Calculated properties

compound, symmetry, case, functional, remark, result
rhombohedral aluminum carbide, -, "substitutional F on the C site (F_C) (6-fold site), on 1 of 21 sublattice sites", hybrid DFT (HSE06), doubtful: it includes the strain energy of another functional's geometry, substitutional energy -0.57 eV
MnAl (manganese aluminum), No. 221, "substitutional As on the Al site (As_Al), on 1 of 16 sublattice sites", HSEsol, doubtful, total spin magnetic moment of the cell 57.35 Bohr magnetons
ReAl12 (001), No. 204, 11.2 Å thick film, DFT-PBEsol, -, density of states N(E) averaged over approximately EF ± 0.2 eV 0.405 states/eV per atom
Ba2LaAg6 (10-10), No. 191, 7.2 Å thick film, AM05, -, computed VBM–CBM gap 0.00 eV
ScSb5Se6Te3, No. 8, "ultrathin sheet, 2-layer slab", DFT (LDA), doubtful, IP 4.18 eV
Mo2SnSe6, No. 8, "neutral Se-on-Mo antisite defect (Se_Mo) (site 2 of 2), supercell of 27 atoms", rVV10, -, density of states N(E) averaged over approximately EF ± 0.4 eV 0.448 states/eV per atom
HfCoGe, No. 62, -, DFT (r2SCAN), -, V/N 14.9 Å^3/atom
Zr5Ge3, No. 193, "substitutional Ta on the Zr site (Ta_Zr) (15-fold site), x_Ta = 5%", DFT (r2SCAN), -, density of states N(E) averaged over approximately EF ± 0.4 eV 0.528 states/eV per atom